a collision-limit estimate on r2SCAN-D4//PBE0-D3(BJ) with Lindemann falloff predicts that the gas-phase reaction CHCCHCHCHO → CHCCHCHCO + H (remark: not checked against measurements) has a decadic logarithm of the maximum rate coefficient in s⁻¹ at 300 °C in 100 Pa of N$_{2}$ of -11.8.